DFT results

[DFT-LDA] Cd3ZnS2Te2 (P3m1), (11-20) surface, 10.7 Å film: electron affinity χ = 4.5 eV
[DFT (PBEsol)] EuVO4 (I41/a), (001) surface, 11.3 Å film: maximum site-projected spin moment = 6.085 μB